compound, symmetry, theory, result
GeS4Th5, "I4/mmm, no. 139", PBE, volume per atom 24.4 Å3/atom
scheelite-type O4PbW, -, r2SCAN+rVV10, total magnetic moment per atom 0.00 μB/atom